MS2 run on Si2GeC (space group P1) finished: density of states within about 0.4 eV of the Fermi level = 0.057 states/eV per atom